compound	symmetry	case	functional	remark	result
Mn₄N₃	I4/mmm, tetragonal	-	PBEsol+DMFT	-	highest long-lived on-site d-electron moment in the paramagnetic (PM) phase 2.904 μ_B; maximum short-time (τ = 0) d-shell moment 3.240 μ_B
Mn₃Ni₅	Cmmm, orthorhombic	-1% uniaxial strain along [010]	PBEsol+DMFT	-	highest long-lived on-site d-electron moment in the paramagnetic (PM) phase 3.413 μ_B; maximum short-time (τ = 0) d-shell moment 3.596 μ_B
KMnCl₃	Pm3̄m, cubic	at 2 GPa	PBEsol+DMFT	-	highest long-lived on-site d-electron moment in the paramagnetic (PM) phase 4.834 μ_B; maximum short-time (τ = 0) d-shell moment 4.850 μ_B
defect chalcopyrite MnGa₂Se₄	-	-0.5% uniaxial strain along [001]	PBEsol+DMFT	-	highest long-lived on-site d-electron moment in the paramagnetic (PM) phase 4.810 μ_B; maximum short-time (τ = 0) d-shell moment 4.830 μ_B
Sc₆RuSe₂	P6̄2m, hexagonal	at 6 GPa	PBEsol+DMFT	-	highest long-lived on-site d-electron moment in the paramagnetic (PM) phase 0.030 μ_B; maximum short-time (τ = 0) d-shell moment 1.470 μ_B; ratio of the quasiparticle effective mass to the band mass 1.013
Nb₂Os	P3̄m1, trigonal	-	PBEsol+DMFT	-	highest long-lived on-site d-electron moment in the paramagnetic (PM) phase 0.044 μ_B; maximum short-time (τ = 0) d-shell moment 1.710 μ_B; ratio of the quasiparticle effective mass to the band mass 1.068
Mn₃FeNi₄	P4/mmm, tetragonal	-	PBEsol+DMFT	-	highest long-lived on-site d-electron moment in the paramagnetic (PM) phase 3.450 μ_B; maximum short-time (τ = 0) d-shell moment 3.621 μ_B
BaSrCo₄P₈	P4/mmm, tetragonal	+3% biaxial strain in the (001) plane, other dimensions held	PBEsol+DMFT	-	highest long-lived on-site d-electron moment in the paramagnetic (PM) phase 0.217 μ_B; maximum short-time (τ = 0) d-shell moment 1.381 μ_B; ratio of the quasiparticle effective mass to the band mass 1.323
NiTiO3	R32	-	PBEsol+DMFT	not the ground state	highest long-lived on-site d-electron moment in the paramagnetic (PM) phase 1.850 μ_B; maximum short-time (τ = 0) d-shell moment 1.896 μ_B
CuNb₂Se₆	C2/m, monoclinic	-	PBEsol+DMFT	-	highest long-lived on-site d-electron moment in the paramagnetic (PM) phase 0.104 μ_B; maximum short-time (τ = 0) d-shell moment 1.683 μ_B; ratio of the quasiparticle effective mass to the band mass 1.037
MgCrMoO₆	Cm, monoclinic	-	PBEsol+DMFT	-	highest long-lived on-site d-electron moment in the paramagnetic (PM) phase 1.837 μ_B; maximum short-time (τ = 0) d-shell moment 2.262 μ_B
FePt₂Ni	P4/mmm, tetragonal	-	PBEsol+DMFT	-	highest long-lived on-site d-electron moment in the paramagnetic (PM) phase 2.820 μ_B; maximum short-time (τ = 0) d-shell moment 2.983 μ_B